We ran r²SCAN+rVV10 on (H3O)(HF)3F (P-1) and found that its specific heat at constant volume at 298 K is 1.37 J/g·K.

We ran r²SCAN+rVV10 on CsYZnTe3 (Cmcm) and found that its specific heat at constant volume at 298 K is 0.218 J/g·K.

When MnBi4S7 (C2/m) is calculated with r2SCAN, the specific heat at constant volume at 298 K is 0.254 J/g·K.

We ran r2SCAN on SrYCuS3 (Pnma) and found that its specific heat at constant volume at 298 K is 0.414 J/g·K.

We ran r²SCAN+U on A-type Ce2O3 and found that its specific heat at constant volume at 298 K is 0.328 J/g·K.

We ran r2SCAN on GaRbH2AsO4F3 (C2/c) and found that its specific heat at constant volume at 298 K is 0.585 J/g·K.

When Mg2CaTeO6 (R3) is calculated with r2SCAN, the specific heat at constant volume at 298 K is 0.590 J/g·K.

When AlCdSbS (R3m) is calculated with r²SCAN+rVV10, the specific heat at constant volume at 298 K is 0.311 J/g·K.

When PdSeO3 (C2/m) is calculated with r²SCAN+rVV10, the specific heat at constant volume at 298 K is 0.403 J/g·K.

When MgSnP2 (I-42d) is calculated with r2SCAN, the specific heat at constant volume at 298 K is 0.431 J/g·K.

When alpha-VAgO3 is calculated with r2SCAN, the specific heat at constant volume at 298 K is 0.466 J/g·K.

When cubic K2CsSb is calculated with r²SCAN+rVV10, the specific heat at constant volume at 298 K is 0.295 J/g·K.

When IrF4 (Fdd2) is calculated with r2SCAN, the specific heat at constant volume at 298 K is 0.372 J/g·K.

When AuCN (P6mm) is calculated with r²SCAN+rVV10, the specific heat at constant volume at 298 K is 0.251 J/g·K.

When UB2O6 (C2/c) is calculated with r²SCAN+rVV10, the specific heat at constant volume at 298 K is 0.389 J/g·K.

When CdBiSe2I (C2/m) is calculated with r²SCAN+rVV10, the specific heat at constant volume at 298 K is 0.201 J/g·K.

When LiNiO2 (C2/m) is calculated with r²SCAN+U, the specific heat at constant volume at 298 K is 0.766 J/g·K.

We ran r²SCAN+rVV10 on K2GeSe3 (P-1) and found that its specific heat at constant volume at 298 K is 0.370 J/g·K.

When Zn2V3O8 (C2/m) is calculated with r²SCAN+U, the specific heat at constant volume at 298 K is 0.593 J/g·K.

We ran r2SCAN on CuNa2F4 (P21/c) and found that its specific heat at constant volume at 298 K is 0.825 J/g·K.

When Sr2ZnSbP (Cmc21) is calculated with r²SCAN+rVV10, the specific heat at constant volume at 298 K is 0.303 J/g·K.

When AuLiI4 (P21/c) is calculated with r²SCAN+rVV10, the specific heat at constant volume at 298 K is 0.204 J/g·K.

We ran r²SCAN+rVV10 on MgBa2P2 (Cmc21) and found that its specific heat at constant volume at 298 K is 0.325 J/g·K.

We ran r2SCAN on AlGaCu2S4 (I-4) and found that its specific heat at constant volume at 298 K is 0.499 J/g·K.

We ran r²SCAN+rVV10 on AgF2 (Pbcn) and found that its specific heat at constant volume at 298 K is 0.457 J/g·K.

When BaInBF6 (P1) is calculated with r²SCAN+rVV10, the specific heat at constant volume at 298 K is 0.472 J/g·K.

When DyNaSe2 (R-3m) is calculated with r²SCAN+rVV10, the specific heat at constant volume at 298 K is 0.280 J/g·K.

When Rb3PS4 (Pnma) is calculated with r²SCAN+rVV10, the specific heat at constant volume at 298 K is 0.434 J/g·K.

When hexagonal FeNaCs2F6 (R-3m) is calculated with r²SCAN+U, the specific heat at constant volume at 298 K is 0.486 J/g·K.

When Zn2NiSeO6 (C2/c) is calculated with r²SCAN+U, the specific heat at constant volume at 298 K is 0.507 J/g·K.

When GdSO5H (P21/c) is calculated with r2SCAN, the specific heat at constant volume at 298 K is 0.461 J/g·K.

When K3SbS3 (P213) is calculated with r²SCAN+rVV10, the specific heat at constant volume at 298 K is 0.493 J/g·K.